Simulation summary

According to r²SCAN, gamma-MnP4 has an E_form of -0.35 eV atom⁻¹.

According to r²SCAN+rVV10, KTlCrCl4 (P21) has an E_form of -1.63 eV atom⁻¹.

At the PBE level, orthorhombic W2Ru5SnB2 (Cmmm, #65) shows an E_form of -0.08 eV atom⁻¹.

At the r²SCAN level, CsCd3ScS5 (R3m) shows an E_form of -1.25 eV atom⁻¹.

According to r²SCAN, monoclinic CuFeO(OH)2F (Cc, #9) has an E_form of -1.36 eV atom⁻¹.

According to r²SCAN, double perovskite Ca2MnReO6 has an E_form of -2.51 eV atom⁻¹.

At the r²SCAN+U level, monoclinic Cu2CoSiO5 (C2/m, #12) shows an E_form of -1.66 eV atom⁻¹.

At the r²SCAN level, monoclinic LaB3O6 (P21, #4) shows an E_form of -2.98 eV atom⁻¹.

At the r²SCAN+U level, monoclinic Co3Cr2F15 (C2/c, #15) shows an E_form of -2.50 eV atom⁻¹.

In experiments on YI3 (R-3), the formation enthalpy is -618.2 kJ/mol (298 K). At the HSE06+D3 level, YI3 (P63/mmc) shows an E_form of -1.49 eV atom⁻¹.

At the r²SCAN level, Nb2NiOs5 (Amm2) shows an E_form of -0.12 eV atom⁻¹.

At the r²SCAN+U level, orthorhombic RbKCoO3 (Ama2, #40) shows an E_form of -1.38 eV atom⁻¹.

At the PBEsol level, tetragonal MnPtO4 (I41md, #109) shows an E_form of -1.13 eV atom⁻¹.

According to r²SCAN+rVV10, tetragonal Cs2Si2S5 (I-42m, #121) has an E_form of -1.18 eV atom⁻¹.

According to PBE, cubic double perovskite Sr2AlSbO6 has an E_form of -2.47 eV atom⁻¹.

At the PBE level, orthorhombic LaPdO3 (Pnma, #62) shows an E_form of -1.93 eV atom⁻¹.

At the r²SCAN level, TlO (R-3m) shows an E_form of -0.71 eV atom⁻¹.

According to r²SCAN+rVV10, RuOF2 (C2/m) has an E_form of -1.63 eV atom⁻¹.

According to r²SCAN+D4, trigonal Hf2SiS6 (P-31m, #162) has an E_form of -1.33 eV atom⁻¹.

According to PBE, hexagonal Fe3Sb (P63/mmc, #194) has an E_form of 0.09 eV atom⁻¹.

At the PBE0 level, rhombohedral KVF3 (R-3m, #166) shows an E_form of -3.14 eV atom⁻¹.

At the r²SCAN level, ThCoAl (C2/m) shows an E_form of -0.43 eV atom⁻¹.

At the r²SCAN level, tetragonal MnPd2Ga4 (P42/mmc, #131) shows an E_form of -0.37 eV atom⁻¹.

Experimentally, P (phase not stated) has a formation enthalpy of -4.2 kcal/mol, or -0.182 eV/atom (relative to solid P4). At the optB86b-vdW level, rhombohedral P (R-3m, #166) shows an E_form of 0.13 eV atom⁻¹.